DFT results

a-InGaZnO4 (6.9 OH/nm²), surface O atom (bonded to Zn, and to W of the adsorbate; 0.3 Å below the adsorbate-free surface's top heavy atom) beside intact adsorbed WF6, coverage 0.86 per nm² / r²SCAN+rVV10 (remark: one small patch, and a learned potential made the glass; the surface is metastable, as it has a lower form; a bond of the surface opens) / bond length O-Zn 2.00 Å / bond length O-W (to the adsorbate) 1.78 Å